DFT results

| Compound | Space group | System | Theory | Remark | Result |
|---|---|---|---|---|---|
| gas-phase dissociation AlMe3(NCMe) → AlMe3 + MeCN | - | NCMe: acetonitrile | B2GP-PLYP-D3(BJ)//ωB97X-D3(BJ) | not checked against measurements | bond dissociation energy at 0 K 0.74 eV |
| As-doped 2H-MoS₂ (P63/mmc) with 1% of S sites substituted (3.7×10²⁰ cm⁻³) | - | bulk layered crystal, periodic array of neutral dopants, at the undoped r2SCAN+rVV10 lattice, no spin-orbit coupling | r2SCAN on r2SCAN+rVV10 geometries | the same calculation in HSE06 missed its lab check | optical effective mass of the holes 0.811 m_e; unscreened plasma energy 0.792 eV |
| Si | - | interstitial Y atom, charge +1, spin 1, about C3v symmetry, nucleus: Si with 4 Si at 2.31 to 2.35 Å, 4.87 Å from the atom with the most spin, mean of 3 alike | PBEsol on HSE06 geometries | the ground state is unsure; the isotropic part lacks core polarization | isotropic ²⁹Si hyperfine coupling a -7.28 MHz; axial ²⁹Si hyperfine coupling b (A∥ = a + 2b) 0.04 MHz |
| nonpolar orthorhombic Pbcn Hf₀.₅Zr₀.₅O₂ co-doped with 6.25% Nb on the cation sublattice and 3.12% N on the anion sublattice | - | stress-free, one quasi-random Hf15Zr15Nb2O62N2 cell | r2SCAN+rVV10 | not checked against measurements | shortest edge of the pseudocubic cell 4.946 Å; middle edge of the pseudocubic cell 5.193 Å; longest edge of the pseudocubic cell 5.688 Å |
| SiBrCH₃ bound to the Si-terminated (210) face of HfSi (unit cell with b < c < a) | - | - | rev-vdW-DF2 | some starts fell apart, so it may be short-lived | net Bader charge on the adsorbate -0.47 e; work function change on adsorption (one adsorbate per 1.07 nm²) -0.14 eV; highest harmonic wavenumber of the adsorbate 3038 cm-1 |
| cubic Ir | Fm3̄m | freestanding 1.16 nm (100) film, 6 atomic layers, with 6.7 Cl atoms/nm² adsorbed in an ordered layer on the top face | RPBE on rescaled r2SCAN geometries | - | density of states at the Fermi level (per atom of the conductor) 0.952 states/(eV atom) |
| near-interface V_O, monoclinic HfO₂(001) on amorphous SiO₂ | - | 0.2 Å into the monoclinic HfO2 from interface 1, total charge +1, reaction: H in the O vacancy → the vacancy + H on a nearby anion | HISS + transition-state theory with a kT/h prefactor | one path at one site in one model; a route with other bond changes is lower; an end point may not be fully relaxed; not checked against measurements | log10 of the zero-point-corrected reverse rate per second (at 125 °C) 5.6; log10 of the zero-point-corrected reverse rate per second (at 400 °C) 8.8 |
| tetragonal GeSi₃ | P4̄m2 | Mg substitutional on Ge, an ordered alloy, with the pure elements as reservoirs | rev-vdW-DF2 with HSE06 band edges | not checked against measurements | formation energy with Fermi level in mid gap 2.42 eV; most stable charge with Fermi level in mid gap -1 e |
| alpha-quartz SiO₂ | P3₂21 | F–Hf defect pair (F_O–Hf_Si), charge -1, atom: F with 1 Hf at 1.97 Å and 1 O at 2.54 Å, part of the defect | HSE06 ΔSCF on r2SCAN geometries | such values missed their lab check, which had only other elements | core-level F 1s binding-energy shift (relative to F on O's site at charge +1) -7.49 eV |
| homogeneous gas-phase protolytic reaction between Rh(CH₂CHCH₂)(CO)₂ and HI producing RhI(CO)₂ and CH₃CHCH₂ | - | - | ωB97X-D3(BJ) | - | Rh-C distance (reacting bond in the first reactant) 2.17 Å; Rh-C Mayer bond order (reacting bond in the first reactant) 1.51; Hirshfeld charge on the Rh in the first reactant 0.16 e; H-I distance (reacting bond in the second reactant) 1.61 Å; H-I Mayer bond order (reacting bond in the second reactant) 0.99 |
| gas-phase HfCl(NH₃) fragmentation yielding HfCl and NH₃ | - | - | B2GP-PLYP-D3(BJ)//ωB97X-D3(BJ) | not checked against measurements; spin-contaminated | bond dissociation energy at 0 K 1.18 eV |
| gas-phase reaction Zr(NEt2)4 + H2S → Zr(NEt2)3(SH) + HNEt2 | - | - | transition-state theory on PBE0-D3(BJ) | not checked against measurements; the barrier from the reactants' complex may be much higher | log10 of the rate per molecule in s⁻¹ under 100 Pa of the co-reactant (200 °C) 2.0; log10 of the rate per molecule in s⁻¹ under 100 Pa of the co-reactant (300 °C) 1.9; log10 of the rate per molecule in s⁻¹ under 100 Pa of the co-reactant (400 °C) 1.8 |
| amorphous InGaZnO4 | - | O atom (bonded to 2 In and 2 Zn; 3.68 Å from the defect) at an O vacancy holding one H (charge +1; as H on metal; the missing O was bonded to 3 In and 1 Zn; nearest metals Zn at 1.8 Å, In at 2.2 Å, In at 2.3 Å, In at 2.5 Å and Zn at 3.0 Å) | r²SCAN | not checked against measurements; a learned potential made the glass; without the cell's charged background, about 0.2 eV higher per unit of positive charge; with the core hole its sign may differ | initial-state O 1s binding-energy shift (relative to its element's mean in the defect-free film) 0.18 eV; initial-state O 1s binding-energy shift (relative to the same atom without the defect) 0.25 eV |
| amorphous InGaZnO_x (In/Ga/Zn molar ratio 2/2/1) | - | In atom (bonded to 6 O at 2.14 to 2.32 Å), defect-free, quenched sample 1 | r²SCAN | such values missed their lab check, which had only other elements; a learned potential made the glass | quadrupole coupling C_Q of ¹¹⁵In 122 MHz; field-gradient asymmetry η 0.67 |
| clean (001)-oriented C54 TiSi₂ surface | - | F atom (in F3S; bonded to S; F-S 1.73 Å) of reacted SF6 (split into F3S (on Si) and 3 × F (on Ti)), coverage 0.64 per nm² | r2SCAN ΔSCF on r2SCAN+rVV10 geometries | not checked against measurements; the thin slab distorts; the surface is metastable, as it has a lower form; other products may be lower; a charge-transfer final state, so the main line may lie higher | core-level F 1s binding-energy shift (relative to F bonded to S in gaseous SF6, after adding the adsorbate-free surface's work function) -7.56 eV; final-state (screening) part of the F 1s shift (relative to F bonded to S in gaseous SF6, after adding the adsorbate-free surface's work function) -3.74 eV |
| an isolated pair of neutral Ne and Cr atoms | - | lowest electronic state found, relative to the separate atoms | scalar-relativistic PBE0 | not checked against measurements | interaction energy (1.5 Å apart) 5.252 eV; interaction energy (1.6 Å apart) 3.659 eV; interaction energy (1.8 Å apart) 1.716 eV; interaction energy (2 Å apart) 0.863 eV; interaction energy (2.2 Å apart) 0.469 eV; interaction energy (2.4 Å apart) 0.269 eV |
| cleavage of the Ge–H bond in the Ge(SiH₃)₂(OH)–H cluster model of SiGe by HF₂⁻ in aqueous solution | - | 3 further explicit waters, etchant at 1 mol/L, direct path with no adduct | ωB97M-V/C-PCM//B3LYP-D4 | this method missed its lab check; the change with temperature is unreliable; ωB97M-V's barriers for Ge and SiGe are far above those from measured etch rates | log10 of the Eyring rate per bond in s⁻¹ (80 °C, 1 mol/L of etchant) -4.9 |
| gas-phase dissociation SiMe2(nBu) → SiMe(nBu) + CH3 | - | - | B2GP-PLYP-D3(BJ)//ωB97X-D3(BJ) | not checked against measurements | bond dissociation energy at 0 K 2.72 eV |
| hexagonal ZnO (P63mc) with Si substituting for 6.25% of the Zn atoms (2.6×10²¹ cm⁻³) | - | periodic array of neutral dopants, at the undoped r2SCAN lattice, no spin-orbit coupling | LAK on r2SCAN geometries | the same calculation in HSE06 missed its lab check | calculated change in the band gap (undoped host with as many electrons in jellium) -0.065 eV; rise of the absorption edge (undoped host with as many electrons in jellium) 2.681 eV; optical effective mass (undoped host with as many electrons in jellium) 0.695 m_e; unscreened plasma energy (undoped host with as many electrons in jellium) 3.24 eV |
| Hf₀.₅Zr₀.₅O₂, polar orthorhombic Pca21 structure, O sublattice 3.12% vacant with no charge compensation | - | (111) film at 0% biaxial strain, one quasi-random Hf16Zr16O62 cell, single domain, axis 1 the long one and 3 along the polarization as counted from fluorite | r²SCAN | not checked against measurements | elastic constant C44 90 GPa; elastic constant C55 89 GPa; elastic constant C66 129 GPa |
| layered hexagonal AlN doped with 8.33 cat% Y, held flat | - | stress-free, one quasi-random Al44Y4N48 cell | r²SCAN | not checked against measurements | energy relative to the wurtzite phase 225.9 meV per formula unit |
| Ru(cymene)(tmm) adsorbed on Ru(0001) precovered with 7.5 O per nm² | - | 1.59 nm² cell, cymene: p-cymene, tmm: trimethylenemethane | r2SCAN+rVV10//rev-vdW-DF2 | the same calculation in rev-vdW-DF2 missed its lab check on clean surfaces | adsorption energy (negative if bound) -1.93 eV; change in adsorption energy from the clean surface (positive if weaker) 0.36 eV |
| substitutional I at the Ti site 3.8 Å below the Si/Ti-terminated Ti₅Si₃(0001) surface | - | - | BEEF-vdW on rescaled rev-vdW-DF2 geometries | the same calculation in rev-vdW-DF2 missed its lab check on pure metals | substitution energy (I taken from gaseous HI minus ½ H2, Ti returned to solid Ti) 5.70 eV |
| gaseous ZrCl3(StBu) | - | name: (tert-butanethiolato)trichlorozirconium | ωB97M-V//ωB97X-D3(BJ) | not checked against measurements | vertical ionization energy 9.36 eV; adiabatic ionization energy 8.90 eV; vertical electron affinity 1.25 eV; adiabatic electron affinity 1.66 eV; anion vertical detachment energy 1.94 eV |